First-principles data

With r²SCAN, we obtain for orthorhombic Ti2AuGa in Cmmm a size of the spin moment per titanium atom with spin-orbit interaction included of 0.70 μB.
Calculations on monoclinic Na2MnSb2S6 in C2/m with r²SCAN yield a size of the spin moment per manganese atom with spin-orbit interaction included of 3.62 μB and a net μ_spin (SOC) of 3.46 μB per formula unit.
With r²SCAN, we obtain for tetragonal TaCo3In2 in P4/mmm a size of the spin moment per cobalt atom with spin-orbit interaction included of 1.14 μB.
With r²SCAN+rVV10, we obtain for La2MnSb4 in P-4m2 a size of the spin moment per manganese atom with spin-orbit interaction included of 4.06 μB and a net μ_spin (SOC) of 4.51 μB per formula unit.
Calculations on tetragonal Mg2RhPt9 in P4/mmm with r²SCAN yield a size of the spin moment per rhodium atom with spin-orbit interaction included of 0.77 μB.
With r²SCAN+U, we obtain for monoclinic Li2UNbO6 in P21/c a size of the spin moment per uranium atom with spin-orbit interaction included of 0.84 μB.
Calculations on monoclinic Na2U2SnSe6 in C2/m with r²SCAN+rVV10 yield a size of the spin moment per uranium atom with spin-orbit interaction included of 1.90 μB and a net μ_spin (SOC) of 3.78 μB per formula unit.
With r²SCAN+rVV10, we obtain for rhombohedral FrAmSe2 in R-3m a size of the spin moment per americium atom with spin-orbit interaction included of 5.80 μB and a net μ_spin (SOC) of 5.85 μB per formula unit.
With r²SCAN, we obtain for tetragonal Cr2CoPt9 in P4/mmm a size of the spin moment per chromium atom with spin-orbit interaction included of 3.22 μB and a size of the spin moment per cobalt atom with spin-orbit interaction included of 2.30 μB.
Calculations on orthorhombic Pu2Ir5B4 in Fmmm with r²SCAN yield a size of the spin moment per plutonium atom with spin-orbit interaction included of 4.71 μB and a net μ_spin (SOC) of 10.11 μB per formula unit.
With r²SCAN+U, we obtain for Bi2NiTcO6 in P21/c a size of the spin moment per nickel atom with spin-orbit interaction included of 1.68 μB, a size of the spin moment per technetium atom with spin-orbit interaction included of 1.65 μB and a net μ_spin (SOC) of 0.98 μB per formula unit.
Calculations on monoclinic Na2CeAcSe4 in P2/m with r²SCAN+rVV10 yield a size of the spin moment per cerium atom with spin-orbit interaction included of 1.01 μB.
With r²SCAN, we obtain for Ba12Au6Zn in Im-3 a size of the spin moment per zinc atom with spin-orbit interaction included of 0.53 μB and a net μ_spin (SOC) of 2.29 μB per formula unit.
With r²SCAN+U+rVV10, we obtain for monoclinic CsTl2MnBr8 in P2/m a size of the spin moment per manganese atom with spin-orbit interaction included of 3.73 μB and a net μ_spin (SOC) of 3.22 μB per formula unit.
Calculations on MnCo3Pt4 in Pmma with r²SCAN yield a size of the spin moment per manganese atom with spin-orbit interaction included of 3.80 μB, a size of the spin moment per platinum atom with spin-orbit interaction included of 0.33 μB and a net μ_spin (SOC) of 11.20 μB per formula unit.
Calculations on AgNpH2Cl8 in P-1 with r²SCAN+rVV10 yield a size of the spin moment per neptunium atom with spin-orbit interaction included of 2.02 μB.
Calculations on hexagonal Y6FeBi2 in P-62m with r²SCAN+rVV10 yield a size of the spin moment per iron atom with spin-orbit interaction included of 2.76 μB and a net μ_spin (SOC) of 0.58 μB per formula unit.
With r²SCAN, we obtain for monoclinic Fr2ReF7 in C2/c a size of the spin moment per rhenium atom with spin-orbit interaction included of 0.96 μB and a net μ_spin (SOC) of 1.96 μB per formula unit.
Calculations on monoclinic Pd2AuF8 in C2/m with r²SCAN yield a size of the spin moment per palladium atom with spin-orbit interaction included of 0.51 μB and a size of the spin moment per gold atom with spin-orbit interaction included of 0.45 μB.
Calculations on triclinic CuTeF6 in P-1 with r²SCAN+U yield a size of the spin moment per copper atom with spin-orbit interaction included of 0.80 μB.
With r²SCAN, we obtain for rhombohedral Rb2BiCu3F12 in R-3m a size of the spin moment per copper atom with spin-orbit interaction included of 0.96 μB and a net μ_spin (SOC) of 3.99 μB per formula unit.
Calculations on cubic Cu3WSe4 in P-43m with r²SCAN yield a size of the spin moment per tungsten atom with spin-orbit interaction included of 0.46 μB and a net μ_spin (SOC) of 0.92 μB per formula unit.
With r²SCAN+U, we obtain for CuSnTeO6 in C2/c a size of the spin moment per copper atom with spin-orbit interaction included of 0.76 μB.
With r²SCAN, we obtain for tetragonal Pt2RhIn in I-4m2 a size of the spin moment per platinum atom with spin-orbit interaction included of 0.00 μB, a size of the spin moment per rhodium atom with spin-orbit interaction included of 0.00 μB and a net μ_spin (SOC) of 0.00 μB per formula unit.